Calculations on the O$_{i}$–Nb$_{Zr}$ pair in monoclinic zirconia (P2$_{1}$/c) (charge 0, spin 1/2, about C1 symmetry, nucleus: Zr with 8 O at 2.07 to 2.36 Å, 2.12 Å from the atom with the most spin) with hybrid DFT (HSE06) (remark: this charge is never the stable one; the isotropic part is numerically unsure by about 3 MHz; the isotropic part lacks core polarization) yield an isotropic ⁹¹Zr hyperfine coupling a of 17.2 MHz.